- AlN (aluminum nitride), nearest-neighbor v_{Al}–Y_{Al} pair, charge 0, spin 3/2, about Cs symmetry, nucleus: Al with 4 N at 1.87 to 1.88 Å, 1.88 Å from the atom with the most spin, mean of 2 alike: PBEsol on HSE06 geometries (remark: the isotropic part lacks core polarization) isotropic ²⁷Al hyperfine coupling a -7.92 MHz, axial ²⁷Al hyperfine coupling b (A∥ = a + 2b) 0.35 MHz